Compound & Symmetry & System & Theory & Spin density integrated over the atom's Voronoi cell [electrons] \\
\hline
monoclinic HfO2 & P21/c & vanadium (V, which isn't a vacancy) on Hf's site, charge -1, spin 1, about C1 symmetry, nucleus: Hf with 7 O at 2.04 to 2.25 Å, 3.4 Å from the atom with the most spin & HSE06 & 0.001 \\